Simulation summary

crystal & system & method & remark & ¹⁷O quadrupole coupling C_Q (eQV_zz/h) [MHz] & EFG asymmetry parameter η \\
\hline
a-InGaZnO$_4$ & O atom (bonded to 1 In, 1 Ga and 1 Zn; 3.82 Å from the defect) at interstitial H (charge -1; as H on metal; nearest metals Ga at 1.6 Å, Ga at 2.1 Å, Zn at 3.3 Å, In at 3.3 Å and Ga at 3.3 Å) & r2SCAN & such values missed their lab check; a learned potential made the glass; usually not the lowest form at this charge & 3.56 & 0.81 \\